* c-Si, substitutional Ta, charge +1, atom: Ta with 7 Si at 2.46 to 3.17 Å, part of the defect: r2SCAN ΔSCF (remark: such values missed their lab check, which had only other elements; one k-point can split like atoms by about 0.3 eV; the frozen core may make Ta's shifts 10 to 20% too large) initial-state term of ΔE$_{B}$(Ta 4f) (reference: interstitial Ta, defect charge -1) 2.00 eV